* MgCd3S4 (space group P3m1), +3% uniaxial strain along [0001]: PBEsol energy relative to the unstrained cell 4.400 meV/atom, uniaxial stress, positive in tension 2.007 GPa
* Al3 Pd1 (space group P2$_{1}$/m, #11): HISS (remark: doubtful: the k-mesh, or the interpolation on it, may be too coarse) density of states within about 0.2 eV of the Fermi level 0.220 states/eV per atom